{"compound": "Hf6GaAl", "space_group": "P-6m2", "method": "PBEsol", "near-Fermi-level density of states (DOS, window half-width ≈ 0.2 eV) [states/eV per atom]": 0.755}